ZnC4H2O4 [C2/c] | HSE06 | calculated width of the largest electronic gap close to E_F 4.878 eV | calculated E_gap (HOMO-LUMO) 4.878 eV
YAgSe2 (yttrium silver selenide) [P-3m1] | MACE-MPA-0+D3(BJ) (machine-learned potential) | bulk elastic modulus 67 GPa
intermetallic Ca3PdCu [P2_1/m], (010) surface, t_film = 4.2 Å | r2SCAN+SOC | N(E) within ~0.2 eV of E_F 0.627 states/eV per atom
intermetallic TiIr2Al [I4/mmm], substitutional silver impurity at the iridium site (Ag_Ir), 1-in-16 replacement | optB88-vdW (remark: doubtful: it includes the strain energy of another functional's geometry) | ΔE_sub 2.36 eV
intermetallic Co3AuSn2, (10-10) surface slab, ca. 11 Å thick, in the ordered crystal's own setting, outermost Sn sites occupied by Si | PBEsol | net spin moment 0.35 Bohr magnetons per atom
V4Au2CN [P-3m1], (10-10) surface, t_film = 10.1 Å | r²SCAN | average distance from each atom to its closest neighbor 2.152 Å | z_max − z_min of the slab's atomic positions 9.230 Å | closest atom–atom distance 1.886 Å
LiSrCuF6 [P312], O substituting for F, 1 in 18 | PBEsol | net spin magnetization integrated over the cell 7 μ_B | maximum local spin moment 1.129 μ_B
BaSn2Te3 (barium tin telluride) [P-3m1] | optB88-vdW | conduction-band effective mass 0.18 m_0